bare MgO(100), C atom (in C3H9Si; bonded to 3 H and Si; one of 3 alike) of the adsorbed product of the step SiMe3(NMe2) → SiMe3* + NMe2*, coverage 0.71 per nm²; r²SCAN+rVV10 (remark: the product may have lower forms); length of the C–H bond: 1.09 Å; length of the C–Si bond: 1.87 Å; vertical distance above the highest heavy atom of the adsorbate-free surface: 2.9 Å
shorted MIM structure with TiN(001) plates and a (001)-oriented P4mm BaTiO₃ insulator, 17 cation planes thick, ending in TiO2, rock-salt TiN strained to fit the film, abrupt single-domain model, at the interface that the polarization points toward; r²SCAN+rVV10 (remark: not checked against measurements; the electrode is strained by up to 6.1%); contact density N/A for Ti(film)–Ti(electrode) pairs: 25.4 per nm²; shortest contact length between film Ti and electrode Ti atoms: 2.83 Å; average Ti(film)–Ti(electrode) contact distance: 2.83 Å; density of atomic contacts across the interface between film-side Ba and electrode-side Ti: 25.4 per nm²; shortest distance from a film barium atom to an electrode titanium atom: 4.48 Å; average Ba(film)–Ti(electrode) bond length: 4.48 Å
gas-phase oxidative addition Ir(C2H4)(acac) + HCl → IrH(C2H4)(acac)Cl, acac: acetylacetonate; PW6B95-D3(BJ)//ωB97X-D3(BJ) (remark: the same calculation in ωB97M-V missed its lab check on transition metals' reaction enthalpies); enthalpy change from reactants to products at 298 K: -190.8 kJ/mol
reaction Al(hfac)(CH3)* → Al(hfac)* + CH3* on Rh(211), hfac: hexafluoroacetylacetonate; rev-vdW-DF2; aluminum-carbon distance in the activated complex (bond being broken): 2.77 Å; absolute value of the transition-state imaginary frequency, frozen slab: 65 1/cm; Q_ads^TS (Bader, net): 0.34 e; zero-point energy correction to the forward activation energy: -0.04 eV